DFT results

r2SCAN gives cubic SrPd3O4 in Pm-3n a N(E_F) of 0.14 per eV per atom.

r2SCAN predicts that tetragonal MnZn6Al in P4/mmm has a N(E_F) of 0.30 per eV per atom.

r2SCAN predicts that tetragonal LaScSn6 in P4/mmm has a N(E_F) of 0.59 per eV per atom.

r2SCAN predicts that Mg14CoGa in Amm2 has a N(E_F) of 0.36 per eV per atom.

r2SCAN predicts that tetragonal ScPd3In2 in P4/mmm has a N(E_F) of 0.42 per eV per atom.

r2SCAN predicts that tetragonal Zr2VGa2 in P4/mbm has a N(E_F) of 0.27 per eV per atom.

r²SCAN+rVV10 gives orthorhombic LaSe3 in Cmcm a N(E_F) of 0.18 per eV per atom.

r2SCAN gives tetragonal Sc3MoRu4 in P4/mmm a N(E_F) of 0.41 per eV per atom.